IrNi3 (#25) by r2SCAN (remark: doubtful: it includes the strain energy of another functional's geometry) → formation energy 0.05 eV per atom
RhRu5NbTa (#25) by AM05 → formation energy -0.22 eV per atom
Sn2CSiO8 (#65) by LDA (remark: doubtful: it includes the strain energy of another functional's geometry) → formation energy -1.67 eV per atom
Ta2W2TiC5 (I4/mmm) by PBEsol → formation energy -0.43 eV per atom